Calculated properties

[r2SCAN+rVV10] orthorhombic Ga3CuP2Se2 (Fmm2, orthorhombic): decomposition energy ΔEd (compound minus competing phases) = 22 meV atom⁻¹
[r2SCAN+rVV10] tetragonal BiIn2Ca (P4mm, tetragonal): decomposition energy ΔEd (compound minus competing phases) = 34 meV atom⁻¹, DOS(EF) = 0.32 per eV per atom
[r2SCAN meta-GGA] TlICl4 (Fddd) (remark: with spin-orbit coupling): decomposition energy ΔEd (compound minus competing phases) = 65 meV atom⁻¹
[r2SCAN+rVV10] monoclinic TlSeS (C2, monoclinic) (remark: with spin-orbit coupling): decomposition energy ΔEd (compound minus competing phases) = 59 meV atom⁻¹
[HSE06 hybrid DFT] orthorhombic Ti2PbCaO6 (Pmc21, orthorhombic) (remark: with spin-orbit coupling): decomposition energy ΔEd (compound minus competing phases) = 35 meV atom⁻¹
[r2SCAN meta-GGA] orthorhombic Os5Sc2B4 (Pbam, orthorhombic) (remark: with spin-orbit coupling): decomposition energy ΔEd (compound minus competing phases) = 35 meV atom⁻¹
[r2SCAN+rVV10] monoclinic ZnCu2SiTe2S2 (C2, monoclinic) (remark: with spin-orbit coupling): decomposition energy ΔEd (compound minus competing phases) = 51 meV atom⁻¹
[r2SCAN meta-GGA] monoclinic PtKCs6 (C2/c, monoclinic) (remark: with spin-orbit coupling): decomposition energy ΔEd (compound minus competing phases) = 46 meV atom⁻¹
[HSE06 hybrid DFT] Aurivillius-phase Nb2Bi2BaO9 (remark: with spin-orbit coupling): decomposition energy ΔEd (compound minus competing phases) = 43 meV atom⁻¹
[r2SCAN meta-GGA] monoclinic MoHgO4 (P2/c, monoclinic) (remark: with spin-orbit coupling): decomposition energy ΔEd (compound minus competing phases) = 44 meV atom⁻¹
[r2SCAN+rVV10] orthorhombic ZnNdCsTe3 (Cmcm, orthorhombic): decomposition energy ΔEd (compound minus competing phases) = -7 meV atom⁻¹
[r2SCAN meta-GGA] Zr2TaC2 (C2/c) (remark: with spin-orbit coupling): decomposition energy ΔEd (compound minus competing phases) = 53 meV atom⁻¹